compound & symmetry & system & functional & result \\
\hline
ScTaB4 & P6/mmm & - & r²SCAN & elastic constant (C11) 635 GPa; elastic constant (C12) 57.5 GPa; elastic constant (C13) 115 GPa; elastic constant (C33) 440 GPa; elastic constant (C44) 254 GPa \\
Sc2Sr2Sb2S & I4/mmm, no. 139 & - & r2SCAN+rVV10 & colour CIELAB (L*) 65; colour CIELAB (a*) 0.00; colour CIELAB (b*) -3; colour CIELAB (C*) 3 \\
C9H6O3W & P2_1/m, no. 11 & - & r2SCAN + spin-orbit coupling & valence spin splitting 0.00 meV; valence spin splitting coefficient α 0.00 eV Å; conduction spin splitting 0.00 meV; conduction spin splitting coefficient α 0.00 eV Å \\
PdNi2Sc5 & I4/mcm, no. 140 & - & r²SCAN & unscreened plasma energy of free electrons 1.95 eV; least unscreened plasma energy over polarisations 1.85 eV; lowest plasmon 12.09 eV; plasmonic quality −ε1/ε2 at 633 nm 0.19; sunlight absorbed by an opaque piece 41 %; daylight through a 10 nm film 30 % \\
SrPd2S4 & P21/m & - & r²SCAN & mean Bader basin volume (Sr) 19.5 Å³; mean Bader basin volume (Pd) 18.9 Å³; mean Bader basin volume (S) 22.9 Å³ \\
ZrTe & P-6m2, no. 187 & - & r²SCAN & shear modulus 58.8 GPa; Young's modulus 147 GPa; Poisson ratio 0.25; density 7.49 g/cm³; hydrostatic bulk modulus 97.5 GPa; universal anisotropy index 1.3 \\
Ce3PbCs3Te8 & R-3m, no. 166 & - & r2SCAN+rVV10 & plasma frequency 0.08 eV; rms Fermi velocity 0.10 ×10⁵ m/s; resistivity times mean free path 909 ×10⁻¹⁶ Ω m²; lowest plasma frequency 0.03 eV; highest plasma frequency 0.10 eV; resistivity times mean free path along best axis 613 ×10⁻¹⁶ Ω m² \\
CeNCl & P4/nmm, no. 129 & - & r²SCAN & volume 18.2 Å³/atom \\
SrFeAgP & P4/nmm & - & r²SCAN & plasma frequency 2.50 eV; rms Fermi velocity 3.87 ×10⁵ m/s; resistivity times mean free path 36.7 ×10⁻¹⁶ Ω m²; lowest plasma frequency 1.43 eV; highest plasma frequency 2.88 eV; resistivity times mean free path along best axis 29.7 ×10⁻¹⁶ Ω m² \\
Ba3CaIr2O9 & P-3m1 & - & r²SCAN & plasma frequency 1.86 eV; rms Fermi velocity 3.38 ×10⁵ m/s; resistivity times mean free path 49.0 ×10⁻¹⁶ Ω m²; lowest plasma frequency 0.07 eV; highest plasma frequency 2.28 eV; resistivity times mean free path along best axis 32.7 ×10⁻¹⁶ Ω m² \\
Al3ZnLa4 & P4/mmm, no. 123 & - & r²SCAN & colour CIELAB (L*) 82; colour CIELAB (a*) -1; colour CIELAB (b*) -6; colour CIELAB (C*) 6 \\
Ta2SrBa3O9 & P6_3/m, no. 176 & - & r²SCAN & bulk over shear modulus 2.36; longitudinal sound speed 4.61 km/s; transverse sound speed 2.40 km/s; mean sound speed 2.68 km/s; Debye temperature 314 K; minimum lattice thermal conductivity 0.81 W/(m K) \\
C19H15NO3S & P-1, no. 2 & - & r2SCAN+rVV10 & electrons per atom (filled shells, N 2p) 3.5; band centre from the valence band top (filled shells, N 2p) -6.49 eV; electrons per atom (filled shells, S 3p) 4.0; band centre from the valence band top (filled shells, S 3p) -2.59 eV \\
InZn2Zr2 & P4/mbm, no. 127 & - & r²SCAN & states at the Fermi level 0.42 per eV per atom \\
Cs3Na2AgF9 & P-3m1 & - & HSE06 & calculated least direct gap 0.37 eV \\
IrScO4 & P2_1/c, no. 14 & - & r²SCAN & bulk modulus 193 GPa \\
HgFr2Po2 & C2/m, no. 12 & - & r2SCAN+rVV10 & mean Bader basin volume (Fr) 47.6 Å³; mean Bader basin volume (Hg) 39.7 Å³; mean Bader basin volume (Po) 58.0 Å³ \\
Ti4CO & I4_1md, no. 109 & - & r²SCAN & states at the Fermi level 0.35 per eV per atom \\
Zr2Au3 & I4/mmm & - & r²SCAN & calculated band gap with spin-orbit coupling 0.00 eV \\
ScY3Sb2 & Immm, no. 71 & - & r2SCAN+rVV10 & mean interband ε2 from 800 to 2500 nm 17 \\
CaNiAl3 & P21/m & - & r²SCAN & reflectance (450 nm) 52 %; reflectance (550 nm) 56 %; reflectance (633 nm) 56 %; reflectance (650 nm) 56 % \\
MgSrAsBr & R-3m, no. 166 & - & r2SCAN+rVV10 shifted to the HSE06 gap & calculated onset above band gap 0.57 eV; onset of direct absorption at 10 per μm 3.63 eV; direct absorption at 589 nm 0.00 per μm; efficiency of an ideal solar cell 0.5 μm thick by direct absorption 3.1 % \\
WRh2Ir & Amm2 & 193Ir Mössbauer spectrum & r²SCAN & isomer shift against Ir metal (Ir) 0.78 mm/s \\
AuPd3La3 & C2/m, no. 12 & - & r²SCAN & plasma frequency 3.24 eV; rms Fermi velocity 3.73 ×10⁵ m/s; resistivity times mean free path 18.6 ×10⁻¹⁶ Ω m²; lowest plasma frequency 3.08 eV; highest plasma frequency 3.45 eV; resistivity times mean free path along best axis 17.8 ×10⁻¹⁶ Ω m² \\
α-KHF2 & - & - & r2SCAN shifted to the HSE06 gap & onset of direct absorption at 1 per μm 9.44 eV; calculated onset above band gap 0.04 eV; onset of direct absorption at 10 per μm 10.26 eV; direct absorption at 589 nm 0.00 per μm; efficiency of an ideal solar cell 0.5 μm thick by direct absorption 0.0 % \\
WCuBa2O6 & C2/m, no. 12 & - & r2SCAN shifted to the HSE06 gap & refractive index at long wavelengths 2.09; electronic permittivity 4.37; refractive index at 589 nm 2.15; birefringence at long wavelengths 0.109; birefringence at 589 nm 0.137; Abbe number 24 \\
PtPd2Co & P4/mmm, no. 123 & - & r²SCAN & states at the Fermi level 0.90 per eV per atom \\
BiInCa4 & P4/mmm, no. 123 & - & r²SCAN & plasma frequency 0.30 eV; rms Fermi velocity 1.88 ×10⁵ m/s; lowest plasma frequency 0.28 eV; highest plasma frequency 0.32 eV \\
FeMn3Te6 & R3, no. 146 & - & r²SCAN & net magnetic moment 0.72 μB/atom \\
Ba(OH)Cl·2H2O & P4/nmm, no. 129 & - & r2SCAN+rVV10 & mean Bader charge (Ba) 1.64 e; mean Bader charge (O) -1.31 e; mean Bader charge (H) 0.62 e; mean Bader charge (Cl) -0.81 e \\
Al3CuIr2Zr2Hf & Amm2, no. 38 & - & r²SCAN & states at the Fermi level per eV per atom of its element (Hf 5d) 0.28; states at the Fermi level per eV per atom of its element (Zr 4d) 0.34; states at the Fermi level per eV per atom of its element (Ir 5d) 0.33; states at the Fermi level per eV per atom of its element (Cu 3d) 0.042; states at the Fermi level per eV per atom of its element (Al 3p) 0.13 \\
BaTaP2O8 & C2/m, no. 12 & - & r²SCAN & net magnetic moment 0.00 μB/atom \\